Compound  Symmetry  Functional  Remark  Energy of formation [eV/atom]
In₄N₃F₃  C2, no. 5  SevenNet-0 (machine-learned potential)  -  -0.83
PbSiCTe  R3m, no. 160  revTPSS  doubtful: it includes the strain energy of another functional's geometry  0.60